Calculated properties

PET-OMat-S+D3(BJ) (machine-learned potential) predicts that BeCu2Cl4 (No. 121) has an elastic stiffness coefficient c44 of 20.20 GPa, a polycrystalline Poisson's ratio ν (Hill average) of 0.344, a longitudinal wave velocity of the polycrystalline aggregate of 3.865 km s⁻¹, a polycrystalline transverse sound velocity of 1.886 km s⁻¹ and a Debye temperature from elastic constants of 234.9 K.